Simulation summary

- hydrogen-covered Si(001) with a (2×1) reconstruction, reaction SnCl2(g) + H* → SnHCl2* (insertion in a surface bond) at a surface Si atom, A_cell = 2.36 nm²: transition-state theory on HSE06-D3(BJ)//r²SCAN+rVV10 with a ωB97M-V cluster correction (remark: not checked against measurements) log10 of the rate constant of crossing the barrier in s⁻¹ (from the adsorbed state, 800 °C) 5.4, log10 of the rate constant of crossing the barrier in s⁻¹ (from the adsorbed state, 1000 °C) 6.5
- AlN(10-10) with Al-NH2 and N-H surface groups, one on each top Al and N atom, reaction N-H* + WF6 → N-WF5* + HF (first ligand exchange), in-plane supercell area 0.93 nm²: transition-state theory on r²SCAN+rVV10 (remark: this method missed its lab check on barriers; other bonds change too) log10 of the rate constant of crossing the barrier in s⁻¹ (from the adsorbed state, 100 °C) 2.6, log10 of the rate constant of crossing the barrier in s⁻¹ (from the adsorbed state, 200 °C) 4.9, log10 of the rate constant of crossing the barrier in s⁻¹ (from the adsorbed state, 300 °C) 6.4, log10 of the rate constant of crossing the barrier in s⁻¹ (from the adsorbed state, 400 °C) 7.4
- amorphous HfO2 with 6.7 OH/nm², reaction O-H* + AlEt3 → O-AlEt2* + C2H6 (first ligand exchange), in-plane supercell area 1.19 nm²: transition-state theory on ωB97M-V//r²SCAN+rVV10 (remark: r2SCAN+rVV10 missed its lab check on barriers; one patch of a glass that a learned potential made) log10 of the rate constant of crossing the barrier in s⁻¹ (from the adsorbed state, 100 °C) 4.2, log10 of the rate constant of crossing the barrier in s⁻¹ (from the adsorbed state, 200 °C) 5.9, log10 of the rate constant of crossing the barrier in s⁻¹ (from the adsorbed state, 300 °C) 6.9, log10 of the rate constant of crossing the barrier in s⁻¹ (from the adsorbed state, 400 °C) 7.7
- α-cristobalite SiO2(101) with 4.9 single Si-OH groups per nm², reaction O-Ru(EtCp)* + H2O → O-Ru(OH)* + EtCpH (co-reactant's ligand exchange; following O-H* + Ru(EtCp)(dmpd) → O-Ru(EtCp)* + Hdmpd; the grafted Ru is bonded to one O and one OH of the surface; dmpd = 2,4-dimethylpentadienyl), in-plane supercell area 1.63 nm²: transition-state theory on rev-vdW-DF2//r²SCAN+rVV10 (remark: r2SCAN+rVV10 missed its lab check on barriers; a lower path may exist; a spin crossing wasn't calculated; the products lie above the transition state) log10 of the rate constant of crossing the barrier in s⁻¹ (from the adsorbed state, 300 °C) 5.5, log10 of the rate constant of crossing the barrier in s⁻¹ (from the adsorbed state, 400 °C) 6.5
- otherwise H-covered Ge(001)-2×1, with its top layer of Si, reaction Cl* + H* → HCl(g) (recombinative desorption) at neighbouring atoms of two dimers in one row (Si-Cl and Si-H), 2.56 nm² cell: transition-state theory on RPBE//r²SCAN+rVV10 (remark: r2SCAN+rVV10 missed its lab check on barriers; a state with two lone dangling bonds may have a lower, spin-polarized form; the products lie above the transition state; the saddle may be that of another motion) log10 of the rate constant of crossing the barrier in s⁻¹ (300 °C) -9.1, log10 of the rate constant of crossing the barrier in s⁻¹ (400 °C) -5.8, log10 of the rate constant of crossing the barrier in s⁻¹ (500 °C) -3.3
- Ge(110) surface with its remaining dangling bonds terminated by H, reaction SnH3* → SnH* + H2(g) (elimination from an adsorbed fragment; the group's H leaves with one of its own H atoms) at two bonded surface atoms (Ge-SnH3 and Ge-H), in-plane supercell area 1.36 nm²: transition-state theory on RPBE//r²SCAN+rVV10 (remark: not checked against measurements; a higher saddle may lie on the way; the surface rearranged as it relaxed) log10 of the rate constant of crossing the barrier in s⁻¹ (300 °C) 1.7, log10 of the rate constant of crossing the barrier in s⁻¹ (400 °C) 3.4, log10 of the rate constant of crossing the barrier in s⁻¹ (500 °C) 4.7
- (01-12) surface of α-AlF3 at its hexacoordinate site, ligand transfer F* + BCl3 → Cl* + BFCl2, which hands Cl to a top Al atom (originally bonded to 6 F), 1.92 nm² slab cell: transition-state theory on rev-vdW-DF2//r²SCAN+rVV10 (remark: r2SCAN+rVV10 missed its lab check on barriers; a lower path may exist; a more strongly bound state lies off this path) log10 of the rate constant of crossing the barrier in s⁻¹ (from the adsorbed state, 150 °C) 3.3, log10 of the rate constant of crossing the barrier in s⁻¹ (from the adsorbed state, 250 °C) 5.1, log10 of the rate constant of crossing the barrier in s⁻¹ (from the adsorbed state, 350 °C) 6.3
- bare Ge(001)-2×1 surface, reaction Sn (adatom) + Ge (top layer) → Sn (top layer) + Ge (adatom) (an adatom's exchange into the top layer), in-plane supercell area 2.56 nm²: transition-state theory on rev-vdW-DF2//r²SCAN+rVV10 (remark: not checked against measurements; its electronic state is in doubt) log10 of the rate constant of crossing the barrier in s⁻¹ (300 °C) 7.3, log10 of the rate constant of crossing the barrier in s⁻¹ (400 °C) 8.0, log10 of the rate constant of crossing the barrier in s⁻¹ (500 °C) 8.6
- H-covered GaN(0001) surface, reaction H* + H* → H2(g) (recombinative desorption) at two neighbouring top atoms (In-H and Ga-H), 75% H coverage of the top-layer atoms, lateral cell area 1.05 nm²: transition-state theory on r²SCAN+rVV10 (remark: this method missed its lab check on barriers; the products lie above the transition state) log10 of the rate constant of crossing the barrier in s⁻¹ (700 °C) 5.3, log10 of the rate constant of crossing the barrier in s⁻¹ (900 °C) 6.7, log10 of the rate constant of crossing the barrier in s⁻¹ (1100 °C) 7.6
- otherwise H-covered GaN(0001), with one Sc atom in the nearest like top site that isn't bonded to the site, reaction NH2* + H* → NH3(g) (recombinative desorption) at two neighbouring top atoms (Ga-NH2 and Ga-H), H on three top atoms in four, 1.05 nm² cell: transition-state theory on r²SCAN+rVV10 (remark: this method missed its lab check on barriers; the products lie above the transition state; the surface rearranged as it relaxed) log10 of the rate constant of crossing the barrier in s⁻¹ (700 °C) 2.0, log10 of the rate constant of crossing the barrier in s⁻¹ (900 °C) 4.0, log10 of the rate constant of crossing the barrier in s⁻¹ (1100 °C) 5.4
- clean Si0.75Ge0.25(001)-2×1, reaction SiH2Cl2(g) → SiHCl2* + H* (dissociative adsorption) at the two atoms of one dimer (bare Si and bare Si), 2.41 nm² cell: transition-state theory on HSE06-D3(BJ)//r²SCAN+rVV10 (remark: r2SCAN+rVV10 missed its lab check on barriers; one random arrangement of the alloy) log10 of the rate constant of crossing the barrier in s⁻¹ (from the adsorbed state, 800 °C) 10.5, log10 of the rate constant of crossing the barrier in s⁻¹ (from the adsorbed state, 1000 °C) 10.6
- otherwise H-terminated GaN(0001) slab with its in-plane lattice constants strained by +3.0%, reaction NH2* + H* → NH3(g) (recombinative desorption) at two neighbouring top atoms (Ga-NH2 and Ga-H), 75% H coverage of the top-layer atoms, lateral cell area 1.11 nm²: transition-state theory on RPBE//r²SCAN+rVV10 (remark: r2SCAN+rVV10 missed its lab check on barriers; the products lie above the transition state) log10 of the rate constant of crossing the barrier in s⁻¹ (700 °C) 6.8, log10 of the rate constant of crossing the barrier in s⁻¹ (900 °C) 7.8, log10 of the rate constant of crossing the barrier in s⁻¹ (1100 °C) 8.5
- otherwise H-covered 4H-SiC(11-20), reaction BH2* → BH* + H* (decomposition of an adsorbed fragment; the group's H moves to a surface C atom that is bonded to its site) at two bonded surface atoms (Si-BH2 and bare C), 1.07 nm² cell: transition-state theory on rev-vdW-DF2//r²SCAN+rVV10 (remark: r2SCAN+rVV10 missed its lab check on barriers; other bonds change too; the surface rearranged as it relaxed) log10 of the rate constant of crossing the barrier in s⁻¹ (from the start of the path, 1100 °C) 6.5, log10 of the rate constant of crossing the barrier in s⁻¹ (from the start of the path, 1350 °C) 7.5, log10 of the rate constant of crossing the barrier in s⁻¹ (from the start of the path, 1600 °C) 8.3
- bare GaP(110) surface, reaction Mg (adatom) + Ga (top layer) → Mg (top layer) + Ga (adatom) (an adatom's exchange into the top layer), in-plane supercell area 1.25 nm²: transition-state theory on HSE06-D3(BJ)//r²SCAN+rVV10 (remark: not checked against measurements) log10 of the rate constant of crossing the barrier in s⁻¹ (400 °C) 3.6, log10 of the rate constant of crossing the barrier in s⁻¹ (550 °C) 5.4, log10 of the rate constant of crossing the barrier in s⁻¹ (700 °C) 6.6
- clean Si(001)-(2×1) surface with a nearby Sn atom in the nearest equivalent top site without a bond to the reaction site, reaction SiH4(g) → SiH3* + H* (dissociative adsorption) at the two atoms of one dimer (bare Si and bare Si), in-plane supercell area 2.36 nm²: transition-state theory on HSE06-D3(BJ)//r²SCAN+rVV10 (remark: r2SCAN+rVV10 missed its lab check on barriers) log10 of the rate constant of crossing the barrier in s⁻¹ (from the adsorbed state, 800 °C) 10.7, log10 of the rate constant of crossing the barrier in s⁻¹ (from the adsorbed state, 1000 °C) 10.9
- GaN(0001) with co-adsorbed H on surrounding sites, reaction CH3* + H* → CH4(g) (recombinative desorption) at two neighbouring top atoms (B-CH3 and Ga-H), 75% H coverage of the top-layer atoms, lateral cell area 1.05 nm²: transition-state theory on ωB97M-V//r²SCAN+rVV10 (remark: r2SCAN+rVV10 missed its lab check on barriers) log10 of the rate constant of crossing the barrier in s⁻¹ (from an intermediate, 700 °C) -0.5, log10 of the rate constant of crossing the barrier in s⁻¹ (from an intermediate, 900 °C) 1.9, log10 of the rate constant of crossing the barrier in s⁻¹ (from an intermediate, 1100 °C) 3.6